Simulation summary

With r²SCAN, we obtain for Ti13In3 (space group P-6m2) a volume of 18.0 Å3/atom.
Calculations on Ti3W2Re3 (space group Immm) with r²SCAN yield a volume of 15.3 Å3/atom.
Calculations on Hg2CaSe2S (space group Cmc2_1) with r²SCAN+rVV10 yield a volume of 29.6 Å3/atom.
With PBEsol, we obtain for AlCo6Ge (space group P4/mmm) a volume of 11.0 Å3/atom.
Calculations on cubic pyrochlore Ti2Bi2O7 with r²SCAN yield a volume of 12.5 Å3/atom.
Calculations on D022-Mn3Ge (space group I4/mmm) with r²SCAN yield a volume of 13.8 Å3/atom.
With r²SCAN, we obtain for AgIr7Co24Sc16 (space group C2/m) a volume of 14.5 Å3/atom.
With r²SCAN+rVV10, we obtain for MoTeSe (space group P-3m1) a volume of 23.2 Å3/atom.